ReMoTe$_4$ (P$\bar{6}$m2) (at 1 GPa) was studied in rVV10, where its relative volume change equals -2.580 %.
T′-Pr2CuO4 (I4/mmm) (at 10 GPa) was studied in DFT-PBE, where its relative volume change equals -6.135 %.
InAuO (P-42m) (at 4 GPa) was studied in DFT-PBEsol, where its relative volume change equals -5.078 %.
Within DFT-r2SCAN, Ga$_2$InP$_2$As (P3m1) (at 6 GPa) is found to have a relative volume change of -6.720 %.
Within DFT-PBE, CuGaO2 (R3m) (at 3 GPa) is found to have a relative volume change of -2.942 %.
Au$_5$HCl$_4$ (I4/mmm) (at 4.5 GPa) was studied in r2SCAN+D3(BJ), where its relative volume change equals -13.72 %.
Within DFT-PBEsol, LiMg2Mn3O8 (R3m) (at 15 GPa) is found to have a relative volume change of -7.809 %.
Within rev-vdW-DF2, Si$_2$SeCTe$_5$ (P3m1) (at 4 GPa) (remark: doubtful: the cell's symmetry or starting geometry may have kept it from a lower structure) is found to have a relative volume change of -9.652 %.
HfTaN2 (P-6m2) (at 6 GPa) was studied in DFT-PBEsol, where its relative volume change equals -1.780 %.
Within DFT-r2SCAN, AlScLa$_2$O$_6$ (P4/mmm) (at 7.5 GPa) is found to have a relative volume change of -3.621 %.
Within DFT-PBE, Y$_3$Si$_6$N$_{11}$ (P4bm) (at 1.5 GPa) is found to have a relative volume change of -1.044 %.
L10 CoPt (P4/mmm) (at 4.5 GPa) was studied in DFT-PBEsol, where its relative volume change equals -1.683 %.
Within DFT-PBEsol, CaPbTi2O6 (P4/mmm) (at 4 GPa) is found to have a relative volume change of -1.996 %.
macedonite (lead titanate) (at 5 GPa) was studied in DFT-PBEsol, where its relative volume change equals -5.207 %.
AlB$_2$As$_3$ (P$\bar{3}$m1) (at 1.5 GPa) was studied in PBE+D3(BJ), where its relative volume change equals -2.173 %.
Within DFT-PBE, NbBiBa$_2$O$_6$ (P4/mmm) (at 3 GPa) is found to have a relative volume change of -2.406 %.
Within DFT-PBE, WLa$_2$S$_6$ (R$\bar{3}$) (at 3 GPa) is found to have a relative volume change of -4.949 %.
ScB5N6 (R32) (at 0.5 GPa) was studied in PBE+D3(BJ), where its relative volume change equals -1.600 %.
Co3NiSi8 (R-3m) (at 10 GPa) was studied in DFT-PBE, where its relative volume change equals -4.969 %.
Nb2AlC MAX phase (P63/mmc) (at 6 GPa) was studied in DFT-PBE, where its relative volume change equals -3.152 %.
Within DFT-PBEsol, alpha-scandium (at 1.5 GPa) is found to have a relative volume change of -2.486 %.
MoRuN$_2$ (R$\bar{3}$m) (at 8 GPa) was studied in DFT-r2SCAN, where its relative volume change equals -2.239 %.
InScN2 (P3m1) (at 6 GPa) was studied in DFT-PBEsol, where its relative volume change equals -4.145 %.
Within DFT-PBE, Fe$_2$ScLiO$_4$ (P4/mmm) (at 2 GPa) is found to have a relative volume change of -2.009 %.